DFT results

compound & space group & theory & result \\
\hline
V$_3$AgO$_8$ & C2/m & DFT (r2SCAN) & number of 4d electrons per silver atom in filled states 9.8; mean energy of the filled silver 4d states measured from the valence band edge -1.65 eV; number of 3d electrons per vanadium atom in filled states 2.9; mean energy of the filled vanadium 3d states measured from the valence band edge -4.49 eV; number of 2p electrons per oxygen atom in filled states 4.8; mean energy of the filled oxygen 2p states measured from the valence band edge -3.54 eV \\
C$_{18}$H$_{19}$NO & P$\bar{1}$ & r2SCAN+rVV10 & minimum H–O interatomic distance 0.99 angstrom; minimum C–H interatomic distance 1.08 angstrom; minimum C–N interatomic distance 1.28 angstrom; d$_{NN}$(C–C) 1.38 angstrom \\